DFT results

HSE06 predicts that a nanosheet of MoSeTe in P6_3mc, no. 186 (1-layer slab) has a computed lowest direct bandgap of 1.782 eV and a direction-averaged hole mass m_h (harmonic mean) of 0.698 mₑ.
LDA predicts that the (100) facet of Li2KF3 in I4/mmm, no. 139 (9.4 Å thick) has a computed lowest direct bandgap of 6.216 eV.
HISS gives the (101) surface of Li2GeF6 in P42/mnm (8.1 Å film) a computed lowest direct bandgap of 10.15 eV.
HISS gives Pb5Se2Te3 in R-3m, no. 166 a computed lowest direct bandgap of 1.049 eV.
HSE12s gives the (11-20) facet of Hg4CdSe2Te3 in R3m, no. 160 (6.8 Å thick) a computed lowest direct bandgap of 1.504 eV.
TASK predicts that the (010) surface of K2TlBr3 in Immm (13.1 Å film) (remark: doubtful) has a computed lowest direct bandgap of 5.758 eV.
HSE06@PBE gives the (001) surface of Y2HfO5 in Cmcm (5.4 Å film) a computed lowest direct bandgap of 4.172 eV.
HISS+SOC gives the (001) facet of BiLi9Sb2 in Immm, no. 71 (13.9 Å thick) a computed lowest direct bandgap of 1.183 eV.